compound; symmetry; case; theory; remark; result
beta-Ga2O3; -; Se_O, 3-coordinate O site, mean O–Ga bond length 1.91 Å, spin-only moments 0 μB (charge +4) and 1 μB (charge +3), charge +4 in a higher-lying local minimum; HISS; "it has rearranged away from the named sites; a lower electronic state was found; one charge is never the lowest (negative U); such values missed their lab check"; "reorganization energy in charge state +4, from the optimized geometry of charge state +3 2.82 eV; HR factor, q = +4, starting at the q = +3 geometry 54; ħω_eff, charge state q = +4, along the +4/+3 configuration coordinate 50 meV; reorganization energy in charge state +3, from the optimized geometry of charge state +4 2.26 eV; HR factor, q = +3, starting at the q = +4 geometry 83; ħω_eff, charge state q = +3, along the +4/+3 configuration coordinate 25 meV"
Al8SbAs7; F-43m; B_Sb, atomically ordered alloy; r2SCAN with HSE06 band edges; a further charge may be stable; "highest stable defect charge state 0.00 e; lower end of the stable charge-state range -2 e"
HfZrO4; Pc; Cr_Hf, total spin moment of 1 μB in the +1 charge state and 2 μB in the 0 charge state; HISS; "the host also self-traps holes; such values missed their lab check"; Franck-Condon photoionization energy for hole release from charge +1 2.63 eV
reaction Si2H6* → SiH3SiH2* + H* on Si-terminated CoSi2(111) precovered with 2.7 Me-amd per nm²; -; 1.49 nm² cell, Me-amd: N,N'-dimethylacetamidinate; rev-vdW-DF2; the layer has a lower arrangement that the search missed; "transition-state Si–H bond length for the bond being broken 1.70 angstrom; magnitude of the imaginary vibrational wavenumber at the saddle point, slab kept rigid 184 cm⁻¹; net QTAIM charge on the adsorbate in the transition state -0.46 e; E_ZPE(TS) − E_ZPE(IS) -0.10 eV"
pristine Al(111) after an uptake of 14.5 Cl atoms nm⁻²; -; recoil ejection of Cl from the surface, outermost Cl coordinated to 1 Al of the surface, one run after a 4.307 eV kick straight out along the normal, lateral cell area 0.83 nm², 0 K; r2SCAN molecular dynamics; -; "Cl3Al desorption angle, measured from the normal as it comes clear 17 deg; in-plane translational energy of Cl3Al on leaving the surface 0.05 eV; kinetic part of the Cl3Al rovibrational energy at escape 0.77 eV; total kinetic energy of the slab atoms at the moment the Cl3Al comes clear 0.47 eV; Δr_max of the slab atoms as the ejected Cl3Al comes clear 0.45 angstrom"
BN; F-43m; C on N's site next to S on N's site, in its lowest form at each charge; r²SCAN; not checked against measurements; "trap level Et − Ev (+1/0) 0.14 eV; dε(+1/0)/dP, referenced to the VBM 0 meV/GPa; pressure coefficient of EC − ε(+1/0) 4 meV/GPa"
reaction Mo((CH3)3CN)2(N(CH3)2)2* → Mo((CH3)3CN)2(CH3NCH2)(N(CH3)2)* + H* on Mo(321) precovered with 5.4 Si per nm²; -; periodic surface cell of 1.67 square nanometres; harmonic transition-state theory on rev-vdW-DF2; "this method missed its lab check on clean surfaces' barriers; may be too fast, as any rise to the separated fragments isn't counted"; "log10(k1/s⁻¹), forward step, T = 200 °C 9.2; log10(k1/s⁻¹), forward step, T = 300 °C 10.0; log10(k1/s⁻¹), forward step, T = 400 °C 10.6; log10 γ at 300 °C, γ = reaction probability per gas-surface collision 0.0"
the reaction Al(CH3)2(Cp)* → Al(CH3)(Cp)* + CH3* on Al-terminated NiAl(100); -; -; harmonic transition-state theory on r2SCAN+rVV10//rev-vdW-DF2; the same calculation in rev-vdW-DF2 missed its lab check on barriers; log10 γ at 300 °C, γ = reaction probability per gas-surface collision 0.0
surface-hydroxylated anatase TiO2(001) (4.7 OH_t/nm²); -; "C atom (in C5H9N2, which has no bond to the surface; bonded to 3 H and N; one of 2 alike) of reacted 1,3-dimethylimidazol-2-ylidene (turned into C5H9N2 (with H from the slab, with no bond to the surface)), surface coverage 0.78 nm⁻²"; PBEsol ΔSCF on r2SCAN+rVV10 geometries; "the real surface's full reconstruction is left out; other products may be lower"; C 1s core ionization energy (relative to the vacuum level of the surface with no adsorbate, calibrated using one experimental peak) 292.36 eV
clean (100) facet of MgO; -; ordered monolayer of the thiol C4H10S (R-SH → RS* + H*, R = butyl, H* on a surface anion), 1-molecule cell, 3.79 molecules/nm²; rev-vdW-DF2; "this kind of calculation missed its lab check; protons moved, so the layer isn't quite the equation's product"; monolayer height, measured from the uncoated surface's highest atom to the molecules' highest atom with H omitted 6.3 angstrom
wurtzite AlN; P6_3mc; Li_Al–Hf_Al pair, charge +1, spin 1, about Cs symmetry, nucleus: N with 2 Al at 1.85 Å, 1 Li at 1.98 Å and 1 Hf at 1.99 Å, 3.22 Å from the atom with the most spin; HSE06; -; l = 1 component of the spin population in the atom's PAW sphere 0.044 electrons
amorphous multicomponent oxide with In, Ga and Zn cations in a mole ratio of 3:1:2; -; "O atom (of a hydroxyl; neighbours In at 2.25 Å (which has 5 O), In at 2.27 Å (5 O), In at 2.51 Å (7 O); H at 0.979 Å; 0.98 Å from the defect) at interstitial H (charge +1; as a hydroxyl; nearest metals Zn at 2.5 Å, In at 2.5 Å, In at 2.8 Å, In at 2.9 Å and Ga at 2.9 Å), spectral broadening 1 eV, measured ZnO peak used as the energy calibration standard"; r2SCAN with half a core hole; "such values missed their lab check; a learned potential made the glass"; "O K-edge XANES onset energy at σ = 0.25 Mb 532.54 eV; centre of gravity of the oxygen K-edge X-ray absorption spectrum over 528–548 eV 539.50 eV; energy of the 1st of 3 peaks in the oxygen K-edge X-ray absorption spectrum 534.2 eV; O K-edge XAS peak position (peak 2 of 3) 536.7 eV; energy of the 3rd of 3 peaks in the O K-edge XAS spectrum 539.4 eV"
product complex (PC) for the ligand exchange MoCl5(g) + Al(C2H5)3(g) → Mo(C2H5)Cl4(g) + Al(C2H5)2Cl(g); -; calculated as a doublet; ωB97X-D3(BJ); -; "entropy relative to the separated reactants at 298 K and 1 bar -198.8 J/(mol K); molybdenum–hydrogen interatomic distance for the additional bond joining the reactants 2.25 angstrom; Mayer bond index of the additional Mo–H bond joining the two reactants 0.15; chlorine–aluminum interatomic distance for the additional bond joining the reactants 2.31 angstrom; Mayer bond index of the additional Cl–Al bond joining the two reactants 0.57; Hirshfeld fragment charge (first reactant) -0.02 e"
Be-Sn codoped zincblende GaN with 25% and 25% of the cations replaced, respectively; -; fully relaxed, single Ga24Be12Sn12N48 SQS; PBEsol; not checked against measurements; energy above the wurtzite phase 12.1 meV per formula unit
4H-SiC; P6_3mc; P_C–Mg_Si pair, 4H polytype, charge +1, spin 1, on the quasi-cubic site of C and the quasi-cubic site of Si, about Cs symmetry, nucleus: Si with 4 C at 1.85 to 1.88 Å, 1.85 Å from the atom with the most spin, mean of 2 alike, the lower in isotropic coupling's size of 2 such; DD-PBE0 on HSE06 geometries; -; site spin magnetisation (Voronoi-cell integration) 0.001 electrons
the aqueous cleavage of the Ga-P bond of Ga(OH)2(H2O)-PH2 (a cluster model of GaP) by H3PO4; -; no further explicit waters, etchant at 1 mol/L, a path on which the metal first binds the new group; PBE0-D3(BJ)/SMD//B3LYP-D4; "this method missed its lab check; no saddle was found, so a constrained structure stands in for it; in ωB97M-V/SMD it lies below a neighboring minimum, so is no barrier from that side; includes the metal's uptake of water; the metal may hold too few waters"; ΔG‡ for Ga-P bond cleavage via TS3 measured from the separated reactants at 25 °C -20.9 kJ mol⁻¹
the reaction N2O* → N2* + O* on Ir(111) precovered with 1.9 (Cp) per nm²; -; 1.61 nm² cell; r2SCAN+rVV10//rev-vdW-DF2; "the same calculation in rev-vdW-DF2 missed its lab check on clean surfaces' barriers; the layer has a lower arrangement that the search missed; counts from the reactant's rearranged layer; the top may be too high, as its layer is in a higher form than the reactant's; the clean surface's cell may differ in width"; ΔΔE_TS (covered − clean, each vs. gas phase) -0.19 eV
Mo(NH3)Cl5* → Mo(HCl)(NH2)Cl4* on the Mo/N-terminated β-Mo2N(001) surface; -; -; RPBE//rev-vdW-DF2; this method puts whole depositions too far uphill; surface reaction energy ΔE, each adsorbate in its own cell 1.19 eV
TiSi2; Cmcm; V_Ti–Br complex, Br adjacent to 8 Si; r²SCAN; "not checked against measurements; the lowest interstitial has a host atom off its site, which may take a high barrier to reach"; "interstitial Br–vacancy binding energy without zero-point correction (positive = attractive) 3.08 eV; binding energy Eb between the vacancy and the Br interstitial (zero-point vibrations included, positive if binding is favourable) 3.08 eV"
AlCl3 adsorbate on the Al3Sc(111) slab with mixed Al–Sc termination and a pre-existing I adlayer of 5.2 atoms/nm²; -; periodic surface cell of 1.16 square nanometres; rev-vdW-DF2; this method missed its lab check on clean surfaces; binding energy to the surface (negative if bound) -0.98 eV
amorphous In-Ga-Zn oxide (In:Ga:Zn = 1:4:1); -; "Ga atom (bonded to 4 O; 2.52 Å from the defect) at interstitial H (charge -1; as a hydroxyl; nearest metals Ga at 2.5 Å, In at 2.7 Å, In at 2.8 Å, In at 3.2 Å and Ga at 3.2 Å)"; r²SCAN; "such values missed their lab check; a learned potential made the glass; metals trap two of the electrons, and in HSE06 such forms are almost never as stable as charge +1"; "nuclear quadrupole coupling constant C_Q of ⁷¹Ga 11.5 MHz; quadrupolar asymmetry parameter ηQ 0.54"
ZnO:Sr (P6₃mc) with [Sr] = 5.9×10²⁰ cm⁻³ (1.39% of Zn sites); -; without spin-orbit coupling, periodic arrangement of neutral dopant atoms, undoped bulk r2SCAN cell dimensions; r²SCAN; not checked against measurements; "conduction electron group velocity as a fraction of the undoped band's at the filling level for one electron per dopant atom, corrected for folding by the dopant superlattice 1; spectral weight of the unfolded conduction band at the hypothetical EF for n = N_dopant 97 %; projection of the conduction band onto Sr atoms at the Fermi energy for one electron per dopant atom 0.2 %; replaced-atom character of the undoped conduction band at the energy corresponding to a filling of one electron per dopant 0.6 %"
amorphous Ga-Zn oxide (Ga:Zn = 1:5); -; "O atom (neighbours Zn at 1.93 Å (which has 4 O), Zn at 1.94 Å (4 O), Zn at 1.96 Å (4 O), Zn at 2.06 Å (5 O); 3.55 Å from the defect) at an O vacancy (charge 0; the missing O was bonded to 4 Zn; nearest metals Zn at 1.5 Å, Zn at 1.6 Å, Zn at 2.3 Å, Zn at 2.4 Å and Zn at 3.6 Å)"; LAK with a full core hole on r2SCAN geometries; "such values missed their lab check; a learned potential made the glass"; "O K-edge XAS onset shift vs. the same atom in the defect-free structure -0.06 eV; shift in the center of gravity of the O K-edge absorption relative to the same atom without the defect 0.24 eV"
C-type Y2O3; -; Zr_Y–Ge_Y pair, charge +1, spin 1/2, on the Y site with 6 O at a mean 2.28 Å and the Y site with 6 O at a mean 2.28 Å, about C1 symmetry, nucleus: Y with 6 O at 2.22 to 2.37 Å, 3.81 Å from the atom with the most spin; PBEsol on HSE06 geometries; "this charge is never the stable one; the isotropic part lacks core polarization"; "isotropic hyperfine constant a of yttrium-89 -9.02 MHz; anisotropic ⁸⁹Y hyperfine parameter b (A∥ = a + 2b) -0.68 MHz"
shorted Hf0.5Zr0.5O2-based FeCAP (Pca21 phase, (111) orientation) with Rh(111) electrodes; -; 6 cation planes thick, ordered alloy, fcc Rh strained to fit the film, abrupt single-domain model, polarization counted from cubic fluorite, with 1/2 H added for each outermost cation at its top interface, polarized away from the top interface; TASK on r2SCAN+rVV10 geometries; the same calculation in HSE06 missed its lab check; "EC − EF at the interface that the polarisation points away from 2.58 eV; φBn at the interface where P points from the film into the electrode 2.60 eV; depth of the valence-band maximum below the electrode Fermi level (P away from the interface) 2.73 eV; φBp at the interface where P points from the film into the electrode 2.72 eV"
gaseous ZnMe(StBu); -; name: (tert-butanethiolato)(methyl)zinc; G0W0@ωB97X-D3(BJ)//ωB97X-D3(BJ); not checked against measurements; "binding energy of occupied level 8, counted from the highest, with levels of like energy grouped 14.0 eV; binding energy of occupied level 9, counted from the highest, with levels of like energy grouped 15.3 eV; binding energy of occupied level 10, counted from the highest, with levels of like energy grouped 15.3 eV; binding energy of occupied level 11, counted from the highest, with levels of like energy grouped 15.4 eV; binding energy of occupied level 12, counted from the highest, with levels of like energy grouped 16.7 eV; binding energy of occupied level 13, counted from the highest, with levels of like energy grouped 16.9 eV"
Pt2Al3; P-3m1; isolated [2-1-10] nanowire with a diameter of 0.98 nm, made, 20 atoms per unit cell, composition Al12Pt8; RPBE on rescaled r2SCAN geometries; "this method missed its lab check on elements' work functions; partly reconstructed from the ideal cut"; electron work function 4.21 eV
amorphous multicomponent oxide with In, Ga and Zn cations in a mole ratio of 4:1:1; -; "O atom (bonded to 4 In; 3.30 Å from the defect) at an O vacancy holding two H (charge +2; as one H on metal and a hydroxyl; the missing O was bonded to 4 In; nearest metals In at 2.1 Å, In at 2.3 Å, In at 2.5 Å, In at 2.6 Å and Ga at 3.3 Å)"; LAK on r2SCAN geometries; "such values missed their lab check; a learned potential made the glass"; C_Q(¹⁷O) 2.76 MHz
VN; Fm-3m; in shear on (111) along [11-2], other stresses relaxed; r²SCAN; "this method missed its lab check; in r2SCAN the structure is unstable, or nearly so, even before it's strained; another distortion may set in much earlier; earlier instabilities weren't tested"; "ideal shear strength (first maximum of the true stress) 51.5 GPa; ratio of ideal shear strength to shear modulus 0.260"
clean (110) facet of RuAl; -; ordered monolayer of the phosphonic acid C18H39O3P (R-PO(OH)2 → RPO3H* + ½ H2, R = octadecyl), 1-molecule cell, 3.99 molecules/nm²; rev-vdW-DF2; "this kind of calculation missed its lab check; r2SCAN+rVV10's magnetism here may be an artefact; such tilts were far too large"; chain tilt with respect to the substrate normal 45 deg
oxygen interstitial (O_i) in a-InGaZnO4 quenched at a rate of 270 K/ps; -; charge -2, as an oxide ion, with O bonded to Ga at 1.85 Å, Ga at 1.94 Å, Ga at 1.94 Å; r²SCAN; a learned potential made the glass; "maximum harmonic wavenumber ν̃_max of the defect atoms, host held fixed 685 cm⁻¹; AIM charge q(O) of that atom -1.33 e"
6L MoS2 with layer sequence AbA–BcB–AbA–CaC–AbA–BcB (bottom to top); -; atomic planes listed from the bottom, A/B/C for anions and a/b/c for cations; LDA; not checked against measurements; "a (fixed at the monolayer value) 3.120 angstrom; electrostatic potential of the top vacuum region relative to the bottom one -86.2 mV; out-of-plane 2D polarisation (positive upwards) -0.763 pC/m"